formula & space group & system & functional & ionization potential [eV] \\
\hline
Sr$_{2}$RhCuO$_{6}$ (strontium rhodium copper oxide) & - & slab model of the (100) surface, thickness ≈ 10 Å, N substituted for the outermost O & HSE06 hybrid DFT & 5.01 \\
tetragonal SrGaAlSe4 & No. 125 & (100) surface, 3.8 Å slab & r2SCAN+D3(BJ)-ATM & 6.02 \\